MoO₂Cl₂ adsorbed on silicon (100)-(2×1) terminated with one Cl per dimer atom, adsorbed without dissociation, 0.85/nm² by r²SCAN+rVV10 (remark: at best metastable, as a reacted form is lower in r2SCAN+rVV10) => smallest interatomic distance between non-bonded adsorbate Mo and surface Cl atoms 3.62 angstrom, largest change in molybdenum-oxygen bond length on adsorption 0.003 angstrom, largest change in molybdenum-chlorine bond length on adsorption 0.001 angstrom